Computed values

At the r2SCAN level, RbAuF6 (R-3m) (remark: doubtful: two programs disagree under PBEsol) shows a mean distance from the Rb site to its 12 nearest neighbours of 3.003 Å.